compound; space group; case; method; remark; result
GaAl₃AsSb₃; P3m1; V(Sb)× defect (site 3 of 3), 32-atom cell; r2SCAN+D3(BJ)-ATM; doubtful; "total spin moment ms of the cell 0.333 μ_B; max. atomic spin moment ms 0.046 μ_B"
demicheleite-(Br) (BiSBr); Pnma; Se(Br) defect, 1 in 8; rev-vdW-DF2; -; "total spin moment ms of the cell 0.998 μ_B; max. atomic spin moment ms 0.419 μ_B"
Cs3SbTe3; R3m; Zn substituting for Sb, 1 in 4; DFT-LDA; -; "total spin moment ms of the cell 0.927 μ_B; max. atomic spin moment ms 0.202 μ_B"
NaHSe; Ama2; As(Se) defect, 1 in 16; DFT-LDA; -; "total spin moment ms of the cell 1 μ_B; max. atomic spin moment ms 0.352 μ_B"
B-Ta2O5; C2/c; Ge substituting for Ta, 1 in 8; GGA-PBEsol; -; "total spin moment ms of the cell 0.993 μ_B; max. atomic spin moment ms 0.307 μ_B"
La₂Co₃RuGe₄; P-4m2; V(Ge)× defect (next to 2 Co and 2 Ru), 30-atom cell; r2SCAN+rVV10; doubtful; total spin moment ms of the cell 4.843 μ_B
MnBiNbO5; P1; Cd substituting for Bi, 1 in 4; GGA-PBEsol; -; "total spin moment ms of the cell 1 μ_B; max. atomic spin moment ms 4.087 μ_B"
FeZrBr₆; C2/m; S(Br) defect (site 2 of 2), 1 in 24; r2SCAN+rVV10; -; total spin moment ms of the cell 0.999 μ_B